K2HgSnSSe3 (Cm); PET-OMAD-S (machine-learned potential) (remark: without LO-TO splitting); highest optical phonon frequency at Γ 302 1/cm